DFT results

* Si(110), with one F on each top Si atom, etch step (*Si)(*SiF)2SiF + NH3(g) → (*Si)(*SiF)2Si(NH2) + HF(g) (NH3 replacing F), 1.25 nm² cell: r2SCAN+rVV10 (remark: not checked against measurements) adsorption energy E$_{ads}$ before reaction (negative = exothermic) -0.74 eV, energy of the separated products relative to the separated reactants 0.48 eV, reaction energy from separated reactants to adsorbed products 0.10 eV, desorption energy E$_{des}$ of the volatile product 0.38 eV
* α-cristobalite SiO$_{2}$(101) with single silanols (one OH per surface Si) at 4.9 per nm², reaction O-H* + Co(acac)3 → O-Co(acac)2* + Hacac (first ligand exchange), 1.63 nm² slab cell: rev-vdW-DF2//r2SCAN+rVV10 (remark: not checked against measurements) E$_{ads}$ before reaction (negative = bound) -1.22 eV, overall reaction energy, from separated reactants to separated products 0.46 eV, reaction energy from separated reactants to adsorbed products, before desorption -0.91 eV, desorption energy of the gas-phase product 1.37 eV
* otherwise clean AlN(10-10), reaction N2H4(g) + H* → N2H3* + H2(g) (exchange with a surface group; the molecule's H atom bonds to the surface group's H atom, and the rest of the molecule stays on the surface) at a surface Al atom, 1.23 nm² cell: RPBE//r2SCAN+rVV10 (remark: not checked against measurements) adsorption energy E$_{ads}$ of the reactant (negative = exothermic) -1.87 eV, energy of the separated products relative to the separated reactants -0.56 eV, reaction energy from isolated reactants to adsorbed products (before desorption) -0.59 eV, E$_{des}$ of the gas-phase product 0.03 eV
* fluorinated α-Al$_{2}$O$_{3}$(0001) with 15.3 F/nm², ligand transfer F* + Al(C2H5)3 → C2H5* + AlF(C2H5)2, which hands C2H5 to a top Al atom (originally bonded to 3 O and 3 F), lateral cell area of 1.37 nm²: r2SCAN+rVV10 (remark: not checked against measurements) E$_{ads}$ before reaction (negative = bound) -0.56 eV, reaction energy from the separated reactants to the separated products, in the surface's lowest form found 1.01 eV
* SrTiO$_{3}$(001) (tetragonal phase, TiO$_{2}$ termination, no adsorbates), etch step *TiF3 + HF(g) → *TiF3-F + H (on 1 O), where F is shared with Ti, Sr and Sr (HF splitting its H-F bond; once the site has reacted with 3 HF), lateral cell area of 1.21 nm²: r2SCAN+rVV10 (remark: not checked against measurements) E$_{ads}$ before reaction (negative = bound) -1.04 eV
* hydroxylated rutile SnO$_{2}$(110) (4.7 terminal OH nm⁻², 4.7 bridging OH nm⁻²), reaction O-H* + SnBr4 → O-SnBr3* + HBr (first ligand exchange), 1.29 nm² slab cell: r2SCAN+rVV10 (remark: not checked against measurements; sensitive to the slab's thickness) E$_{ads}$ before reaction (negative = bound) -0.66 eV, overall reaction energy, from separated reactants to separated products 0.17 eV, reaction energy from separated reactants to adsorbed products, before desorption -0.18 eV, desorption energy of the gas-phase product 0.35 eV
* clean germanium (001) surface with a 2×1 reconstruction, reaction PH2C(CH3)3(g) → PHC(CH3)3* + H* (dissociative adsorption) at the two atoms of one dimer (bare Ge and bare Ge), 2.56 nm² slab cell: RPBE//r2SCAN+rVV10 (remark: not checked against measurements) E$_{ads}$ before reaction (negative = bound) -0.39 eV, E$_{rxn}$ (product vs. separated reactants) -0.49 eV
* fluorinated rutile TiO$_{2}$(110) (5.2 terminal F/nm², 5.2 bridging F/nm²), etch step *TiF + HCl(g) → *TiF-Cl + H (on 1 O) (HCl splitting its H-Cl bond), lateral cell area of 1.15 nm²: HSE06-D3(BJ)//r2SCAN+rVV10 (remark: not checked against measurements; sensitive to the slab's thickness; the surface is metastable, as it has a lower form) E$_{ads}$ before reaction (negative = bound) -0.25 eV, product energy with respect to the separated reactants 1.22 eV
* clean Si$_{0.5}$Ge$_{0.5}$(001)-(2×1) at the in-plane lattice constant of Si (−2.0% strain), reaction AsH3(g) → AsH2* + H* (dissociative adsorption; AsH2 goes to the Si atom and H to the Ge atom) at the two atoms of one dimer (bare Si and bare Ge), 2.36 nm² slab cell: r2SCAN+rVV10 (remark: not checked against measurements; one random arrangement of the alloy) E$_{ads}$ before reaction (negative = bound) -0.98 eV, E$_{rxn}$ (product vs. separated reactants) -1.99 eV
* otherwise bare AlAs(110) surface, reaction AsH3(g) + Cl* → AsH2* + HCl(g) (exchange with a surface group; the molecule's H atom bonds to the surface group's Cl atom, and the rest of the molecule stays on the surface) at a surface Al atom, a neighbouring As is H-terminated, 1.36 nm² supercell: HSE06-D3(BJ)//r2SCAN+rVV10 (remark: not checked against measurements) adsorption energy E$_{ads}$ of the reactant (negative = exothermic) -1.24 eV, energy of the separated products relative to the separated reactants 1.16 eV, reaction energy from isolated reactants to adsorbed products (before desorption) 0.56 eV, E$_{des}$ of the gas-phase product 0.61 eV
* bare bixbyite In$_{2}$O$_{3}$(111) surface, ligand transfer O* + SOF2 → O-SOF* + F*, which hands F to a top In atom (originally bonded to 5 O), lateral cell area of 1.78 nm²: rev-vdW-DF2//r2SCAN+rVV10 (remark: not checked against measurements; a ligand has nearly transferred in the adsorbed state) E$_{ads}$ before reaction (negative = bound) -0.74 eV
* clean TiN(100), reaction Ta(NMe2)5 → Ta(NMe2)4* + NMe2* (dissociative adsorption), 1.16 nm² slab cell: rev-vdW-DF2//r2SCAN+rVV10 (remark: not checked against measurements) E$_{ads}$ before reaction (negative = bound) -1.46 eV, energy of reaction from isolated reactants to product, at the best site identified -2.25 eV
* clean MgO(100), ligand transfer O* + CF4 → O-CF3* + F*, which hands F to a top Mg atom (originally bonded to 5 O), lateral cell area of 1.41 nm²: RPBE//r2SCAN+rVV10 (remark: not checked against measurements) E$_{ads}$ before reaction (negative = bound) 0.17 eV, product energy with respect to the separated reactants 0.08 eV
* CuCl2(001), ligand transfer Cl* + Sn(acac)2 → acac* + SnCl(acac), which hands acac to a top Cu atom (originally bonded to 4 Cl), 1.67 nm² cell: rev-vdW-DF2//r2SCAN+rVV10 (remark: not checked against measurements; a lower magnetic state may exist; its electronic state is in doubt; the gas is oxidised by the surface as it binds) E$_{ads}$ before reaction (negative = bound) -1.97 eV
* hydroxylated monoclinic ZrO2(-111), with 4.5 bridging OH per nm², reaction O-H* + SiH2Cl2 → O-SiH2Cl* + HCl (first ligand exchange), 1.33 nm² cell: RPBE//r2SCAN+rVV10 (remark: not checked against measurements) E$_{ads}$ before reaction (negative = bound) -0.32 eV, overall reaction energy, from separated reactants to separated products -0.10 eV
* β-Si$_{3}$N$_{4}$(0001) functionalized with 6.0 NH$_{2}$ and 6.0 NH per square nanometer, reaction N-H* + Sn(tBu)(NMe2)3 → N-Sn(tBu)(NMe2)2* + HNMe2 (first ligand exchange), periodic cell with a 1.50 nm² cross section: HSE06-D3(BJ)//r2SCAN+rVV10 (remark: not checked against measurements) adsorption energy E$_{ads}$ of the reactant (negative = exothermic) -1.04 eV, energy of the separated products relative to the separated reactants -0.85 eV, reaction energy from isolated reactants to adsorbed products (before desorption) 0.00 eV
* adsorbate-free InP(001)-2×4 with mixed dimers, reaction GeH4(g) → GeH3* + H* (dissociative adsorption; GeH3 goes to the In atom and H to the P atom) at the two atoms of one dimer (bare In and bare P), periodic cell with a 2.77 nm² cross section: rev-vdW-DF2//r2SCAN+rVV10 (remark: not checked against measurements) adsorption energy E$_{ads}$ of the reactant (negative = exothermic) -0.29 eV, energy change on forming the product from the separated reactants -0.76 eV
* hydroxylated monoclinic-phase HfO$_{2}$ ($\bar{1}$11), OH site density 2.3 per nm² terminal plus 2.3 per nm² bridging, reaction Cr(CO)6 → Cr(CO)5* + CO (neutral ligand's displacement), 1.31 nm² slab cell: r2SCAN+rVV10 (remark: not checked against measurements; a more strongly bound state lies off this path) E$_{ads}$ before reaction (negative = bound) -0.91 eV
* amorphous-state GaF$_{3}$, ligand transfer F* + SiCl2(CH3)2 → Cl* + SiFCl(CH3)2, which hands Cl to a top Ga atom (originally bonded to 5 F), lateral cell area of 1.39 nm²: HSE06-D3(BJ)//r2SCAN+rVV10 (remark: not checked against measurements; one site of one small amorphous model) E$_{ads}$ before reaction (negative = bound) -0.56 eV, net reaction energy including product desorption, relative to the separated reactants -0.83 eV, reaction energy from the separated reactants to the adsorbed products, before desorption -1.18 eV, desorption energy of the volatile product 0.36 eV
* H-precovered 4H-SiC(0001) surface with bilayer steps, bare only where the reaction needs open sites, reaction B(CH3)3(g) → B(CH3)2* + CH3* (dissociative adsorption; B(CH3)2 goes to the C atom and CH3 to the Si atom) at an atom of a step's edge and the lower terrace's nearest (bare C and bare Si), 2.62 nm² slab cell: rev-vdW-DF2//r2SCAN+rVV10 (remark: not checked against measurements) E$_{ads}$ before reaction (negative = bound) -0.35 eV, E$_{rxn}$ (product vs. separated reactants) -2.68 eV
* diamond(111), with one H on each top C atom, etch step (*C)3CH + HCl(g) → (*C)3CCl + H2(g) (HCl replacing H), 0.88 nm² cell: HSE06-D3(BJ)//r2SCAN+rVV10 with a ωB97M-V cluster correction (remark: not checked against measurements) adsorption energy E$_{ads}$ before reaction (negative = exothermic) -0.14 eV, energy of the separated products relative to the separated reactants 0.65 eV, reaction energy from separated reactants to adsorbed products 0.59 eV, desorption energy E$_{des}$ of the volatile product 0.06 eV
* (100) surface of β-ZrF$_{4}$, ligand transfer F* + SiHCl(CH3)2 → H* + SiFCl(CH3)2, which hands H to a top Zr atom (originally bonded to 6 F), lateral cell area of 1.54 nm²: rev-vdW-DF2//r2SCAN+rVV10 (remark: not checked against measurements) E$_{ads}$ before reaction (negative = bound) -0.51 eV, net reaction energy including product desorption, relative to the separated reactants 1.06 eV, reaction energy from the separated reactants to the adsorbed products, before desorption 0.12 eV, desorption energy of the volatile product 0.95 eV
* Pt(111), with a quarter layer of O in fcc hollows (2×2), reaction Pt(MeCp)Me3 → C9H15Pt* + H* (dissociative adsorption), 1.07 nm² cell: r2SCAN+rVV10 (remark: not checked against measurements; its electronic state is in doubt) E$_{ads}$ before reaction (negative = bound) -1.34 eV, E$_{rxn}$ (product vs. separated reactants) -0.79 eV, energy of reaction from isolated reactants to product, at the best site identified -1.82 eV
* hydroxylated wurtzite ZnO(0001) with 5.6 bridging OH/nm², reaction O-Sn(OMe)3* + H2O → O-Sn(OH)(OMe)2* + MeOH (co-reactant's ligand exchange; following O-H* + Sn(OMe)4 → O-Sn(OMe)3* + MeOH; the grafted Sn is bonded to one O and one OH of the surface), 1.08 nm² slab cell: r2SCAN+rVV10 (remark: not checked against measurements; the polar slab has an unscreened field) E$_{ads}$ before reaction (negative = bound) -1.31 eV, overall reaction energy, from separated reactants to separated products -0.02 eV, reaction energy from separated reactants to adsorbed products, before desorption -0.70 eV, desorption energy of the gas-phase product 0.67 eV